Simulation summary

Calculations on the neutral Ge vacancy (V_{Ge}) in hexagonal ordered Ge1.5Si1.5N4 (P-6) (28-atom simulation cell) with r2SCAN meta-GGA yield a cell spin magnetic moment of 4 μ_B.

With r2SCAN meta-GGA, we obtain for a S atom occupying a N lattice site (S_{N}) in tetragonal Li2CN2 (dilithium cyanamide) (I4/mmm) (1 out of 18) (remark: doubtful: the moment doesn't fit the electron count, so bands are partly filled on this k-mesh) a cell spin magnetic moment of 0.883 μ_B and a highest spin magnetic moment among all atomic sites of 0.273 μ_B.

Calculations on the neutral Mn vacancy (V_{Mn}) in tetragonal MnO2 (manganese(IV) oxide) (P4_2nm) (36-atom simulation cell) with RPBE+U (remark: doubtful: the moment doesn't fit the electron count, so bands are partly filled on this k-mesh) yield a cell spin magnetic moment of 0.893 μ_B and a highest spin magnetic moment among all atomic sites of 2.954 μ_B.

Calculations on a P atom occupying an O lattice site (P_{O}) (next to 2 Al) in rhombohedral YAlO3 (yttrium monoaluminate) (R3) (P doping level: 16.7%) with DFT-LDA yield a cell spin magnetic moment of 1 μ_B and a highest spin magnetic moment among all atomic sites of 0.309 μ_B.

Calculations on the neutral Si vacancy (V_{Si}) (site 5 of 10) in monoclinic ordered Sn0.0625Ge0.0625Si0.875 (Cm) (32-atom simulation cell) with PBEsol0 yield a cell spin magnetic moment of 0.000 μ_B and a highest spin magnetic moment among all atomic sites of 0.000 μ_B.

Calculations on a Cl atom occupying a S lattice site (Cl_{S}) (next to 3 Zn) in a sheet of ZnIn2S4 (zinc thioindate) (1 out of 16) with DFT (PBE) (remark: doubtful: the moment doesn't fit the electron count, so bands are partly filled on this k-mesh) yield a cell spin magnetic moment of 0.556 μ_B and a highest spin magnetic moment among all atomic sites of 0.040 μ_B.

With r²SCAN+D3(BJ)-ATM, we obtain for the neutral Ce vacancy (V_{Ce}) in orthorhombic Th2CeO6 (thorium cerium oxide) (Immm) (36-atom simulation cell) a cell spin magnetic moment of 4 μ_B and a highest spin magnetic moment among all atomic sites of 0.401 μ_B.

With DFT (PBE), we obtain for a neutral H vacancy (next to 2 Cs and 4 Rb) in CsRb3H4 (Pm-3m) (32-atom cell) a cell spin magnetic moment of 1 μ_B and a highest spin magnetic moment among all atomic sites of 0.135 μ_B.

Calculations on a Te atom occupying a Br lattice site (Te_{Br}) in wurtzite silver monobromide (1 out of 24) with PBE+D3 yield a cell spin magnetic moment of 0.918 μ_B and a highest spin magnetic moment among all atomic sites of 0.343 μ_B.

Calculations on a neutral interstitial H atom (H_{i}) in monoclinic Ba2BiTaO6 (barium bismuth tantalum oxide) (Pm) (30-atom simulation cell) with DFT (PBE) (remark: doubtful: the moment doesn't fit the electron count, so bands are partly filled on this k-mesh) yield a cell spin magnetic moment of 0.667 μ_B and a highest spin magnetic moment among all atomic sites of 0.156 μ_B.

With rev-vdW-DF2, we obtain for neutral antisite Mo on the S sublattice (Mo_{S}) in hexagonal MoSSe (P-6m2) (+2% biaxial strain in the (0001) plane, 24-atom supercell) a cell spin magnetic moment of 2 μ_B and a highest spin magnetic moment among all atomic sites of 1.667 μ_B.

Calculations on a neutral P vacancy in Al3InP4 (P-43m) (32-atom cell) with rev-vdW-DF2 (remark: doubtful) yield a cell spin magnetic moment of 0.998 μ_B.

Calculations on the neutral Hf vacancy (V_{Hf}) (site 1 of 2) in monoclinic Hf2ZrTiO8 (hafnium zirconium titanium oxide) (Pm) (24-atom simulation cell) with r²SCAN+D3(BJ)-ATM yield a cell spin magnetic moment of 4 μ_B and a highest spin magnetic moment among all atomic sites of 0.776 μ_B.

With DFT (PBEsol), we obtain for a Pb atom occupying an In lattice site (Pb_{In}) (next to 4 Sb) in trigonal In2GaAsSb2 (P3m1) (Pb doping level: 25%) (remark: doubtful) a cell spin magnetic moment of 0.172 μ_B and a highest spin magnetic moment among all atomic sites of 0.025 μ_B.

Calculations on a neutral native Cl interstitial (Cl_{i}) in beta-zirconium chloronitride (24-atom simulation cell) with PBE+D3(BJ) (remark: doubtful) yield a cell spin magnetic moment of 0.500 μ_B and a highest spin magnetic moment among all atomic sites of 0.180 μ_B.

Calculations on Sn substituting for Sb in SbFeO3 (R3c) (1 in 6) with DFT (PBEsol) (remark: doubtful) yield a cell spin magnetic moment of 0.118 μ_B and a highest spin magnetic moment among all atomic sites of 3.596 μ_B.

With PBE+D3(BJ), we obtain for a N atom occupying an O lattice site (N_{O}) in trigonal ZrO2 (zirconium(IV) oxide) (P-3m1) (N doping level: 16.7%) a cell spin magnetic moment of 1 μ_B and a highest spin magnetic moment among all atomic sites of 0.498 μ_B.

With DFT (PBEsol), we obtain for the neutral As vacancy (V_{As}) (next to 2 Al) in orthorhombic Ba3AlAs3 (barium aluminum arsenide) (Cmce) (28-atom simulation cell) (remark: doubtful: the moment doesn't fit the electron count, so bands are partly filled on this k-mesh) a cell spin magnetic moment of 0.570 μ_B and a highest spin magnetic moment among all atomic sites of 0.017 μ_B.

Calculations on a neutral interstitial F atom (F_{i}) in ReO3-type tungstia (32-atom simulation cell) with DFT (PBE) yield a cell spin magnetic moment of 0.998 μ_B and a highest spin magnetic moment among all atomic sites of 0.488 μ_B.

Calculations on a Cl atom occupying a S lattice site (Cl_{S}) (next to 1 Be and 3 Zn) in rhombohedral Mg2BeZn2S5 (magnesium beryllium zinc sulfide) (R3m) (1 out of 20) with DFT-LDA (remark: doubtful) yield a cell spin magnetic moment of 0.000 μ_B and a highest spin magnetic moment among all atomic sites of 0.000 μ_B.

With DFT (PBEsol), we obtain for neutral antisite Au on the Ge sublattice (Au_{Ge}) (site 2 of 2) in orthorhombic K3AuGe4 (potassium gold germanide) (Pmmn) (32-atom simulation cell) a cell spin magnetic moment of 1.001 μ_B and a highest spin magnetic moment among all atomic sites of 0.101 μ_B.

With DFT-LDA, we obtain for a Bi atom occupying a Ti lattice site (Bi_{Ti}) in orthorhombic TiSnF8 (titanium tin fluoride) (Cmmm) (1 out of 4) a cell spin magnetic moment of 1 μ_B and a highest spin magnetic moment among all atomic sites of 0.291 μ_B.

With r²SCAN+D3(BJ), we obtain for a neutral Ge vacancy in rutile GeO2 (P42/mnm) (48-atom cell) a cell spin magnetic moment of 4 μ_B and a highest spin magnetic moment among all atomic sites of 0.462 μ_B.

Calculations on a Nb atom occupying a Ti lattice site (Nb_{Ti}) in monoclinic TiSiO4 (titanium orthosilicate) (C2) (1 out of 6) with r2SCAN meta-GGA yield a cell spin magnetic moment of 1 μ_B and a highest spin magnetic moment among all atomic sites of 0.283 μ_B.